Q: What does LC-ωPBE-D3(BJ)/SMD//B3LYP-D4 give for the aqueous cleavage of the Si-Ge bond of Si(GeH3)F2-GeH3 (a cluster model of SiGe) by water (3 further explicit waters, in pure water, associative path) (remark: this method missed its lab check; the change with temperature is unreliable; ωB97M-V's barriers for Ge and SiGe are far above those from measured etch rates)?
A: The log10 of the Eyring rate per bond in s⁻¹ (80 °C, in pure water) is 0.1 and the log10 of the Eyring rate per bond in s⁻¹ (160 °C, in pure water) is 0.9.

Q: What does r2SCAN + spin-orbit coupling + Boltzmann transport with a constant relaxation time give for LuPt2Si2 [I4/mmm] (cell and coordinates from the r²SCAN meta-GGA) (remark: the same calculation in r2SCAN missed its lab check on Hall coefficients for a constant mean free path; a component's sign depends on the scattering that is assumed)?
A: The ordinary weak-field Hall coefficient at 295 K (negative if electron-like) (field along a) is 1.97 ×10⁻¹⁰ m³/C, the ordinary weak-field Hall coefficient at 295 K (negative if electron-like) (field along c) is -0.698 ×10⁻¹⁰ m³/C and the ordinary weak-field Hall coefficient at 295 K (negative if electron-like) (averaged over directions) is 1.08 ×10⁻¹⁰ m³/C.

Q: What does HSE06 (relaxed in HSE06) give for a single F-for-O substitution in an amorphous oxide with cation composition In:Ga:Zn = 2:3:1 (remark: a learned potential made the glass; not checked against measurements; some of its traps are shallow in r2SCAN, and may ionise in a larger cell)?
A: The standard deviation over sites of the transition level (+1/-1) is 0.40 eV.

Q: What does transition-state theory on optB88-vdW//r2SCAN+rVV10 give for the reaction Hf(NMe2)4 → HfC8H24N4(H)* (in which the surface's O-H bond parts, with what it took from the surface in brackets; Hf(NMe2)4 = tetrakis(dimethylamido)hafnium) at a full inhibitor layer of trichloro(propyl)silane (bound by Si(nPr)Cl3 + H* → SiC3H7Cl2* + HCl; 2.5 per nm²), less one molecule per cell, on amorphous HfO2 with 6.7 OH/nm² (at a gas pressure of 10 Pa, in a 1.19 nm² simulation cell) (remark: not checked against measurements; one patch of a glass that a learned potential made; with estimated vibrations)?
A: The log10 of the rate constant of the reaction from the adsorbed state in s⁻¹ (250 °C) is 10.9.

Q: What does DFT-PBEsol give for Ge_C in 4H-SiC [P6_3mc] (4H phase, neutral defect on the C h site)?
A: The on-site force constant of Ge (softest direction) is 25.0 eV/Å², the on-site force constant of Ge (intermediate direction) is 25.8 eV/Å² and the on-site force constant of Ge (stiffest direction) is 25.8 eV/Å².

Task: estimate the r2SCAN-D4/SMD//B3LYP-D4 result for aqueous-phase silicon–nitrogen bond hydrolysis assisted by H3PO4 in silicon nitride modeled as the SiF3-NH2 cluster (plus 3 explicit H2O, etchant conc. 1 M, proceeding associatively) (remark: this method missed its lab check; the change with temperature is unreliable; ωB97M-V's Si-N barriers are far below those from measured etch rates).
Answer: log10 of the Eyring rate per bond in s⁻¹ (80 °C, 1 mol/L of etchant) 3.9 and log10 of the Eyring rate per bond in s⁻¹ (160 °C, 1 mol/L of etchant) 5.8

Task: estimate the r2SCAN+rVV10 result for an isolated Pd atom on suspended defect-free single-layer h-BN, strained 4% biaxially in tension (saddle-point geometry for through-sheet diffusion).
Answer: distance from the sheet's mid-plane 0.01 Å, Bader charge of Pd -0.05 e, Hirshfeld moment of Pd 0.00 μB, net spin moment 0 μB, shortest Pd-B distance 1.91 Å and shortest Pd-N distance 1.99 Å

Task: estimate the r2SCAN+rVV10 result for a 2-atom Ir cluster on Pt(111) (unreacted with the surface) (remark: this method missed its lab check; the program warned about an electronic state).
Answer: energy of the heaped or upright form less the flat-lying form 2.14 eV

Q: What does LAK on r2SCAN geometries give for an O atom (bonded to 1 In and 2 Ga; 2.93 Å from the defect) at an O vacancy holding one H (charge -1; as H on metal; the missing O was bonded to 2 In and 1 Ga; nearest metals Ga at 1.6 Å, In at 2.1 Å, In at 2.7 Å, Ga at 3.5 Å and Ga at 3.6 Å) in amorphous InGaZnO4 quenched at 270 K/ps (remark: such values missed their lab check; a learned potential made the glass; it may ionize in a larger cell; metals trap two of the electrons, and in HSE06 such forms are almost never as stable as charge +1)?
A: The quadrupole coupling C_Q of ¹⁷O is 5.57 MHz.

Task: estimate the ωB97M-V//ωB97X-D3(BJ) result for the RuOF3···HF product complex formed by gas-phase abstraction from RuOF4 by atomic hydrogen (doublet state) (remark: not checked against measurements).
Answer: enthalpy at 298 K relative to the separated reactants -337.0 kJ/mol

Task: estimate the r2SCAN+rVV10//rev-vdW-DF2 result for HfSi(111) [Pnma] (outer planes as cut: Hf/Hf/Si/Hf at depths of 0.0/0.3/0.6/0.7 Å, axes: 6.9 × 3.8 × 5.2 Å) (remark: not checked against measurements).
Answer: work function 3.5 eV

Task: estimate the r2SCAN+rVV10 result for a freestanding ZrO2 membrane with (111) faces and 5 cation layers, derived from the polar oIII polymorph (Pca2_1) (1 N on O sites at the positive face and as many added H⁺ at the negative face per 46 Å² cell, polar c axis) (remark: not checked against measurements).
Answer: mean bond length in cation layer 1 (counted from the polarization's positive face) 2.122 Å, mean bond length in cation layer 2 (counted from the polarization's positive face) 2.158 Å, mean bond length in cation layer 3 (counted from the polarization's positive face) 2.146 Å, mean bond length in cation layer 4 (counted from the polarization's positive face) 2.147 Å and mean bond length in cation layer 5 (counted from the polarization's positive face) 2.125 Å